DFT results

| formula | space group | functional | V/N [Å^3/atom] |
|---|---|---|---|
| CuSn2 | #225 | vdW-DF-C09 | 22.4 |